DFT results

N5 Sc3 Y2 [Immm], (010)-oriented surface, 7.0 Å thick / DFT (PBE) / ionization potential: 3.3 eV
thallium gallium telluride [I4/mcm], (101)-oriented surface, 10.5 Å thick / HSE06@PBE / calculated smallest direct gap: 1.359 eV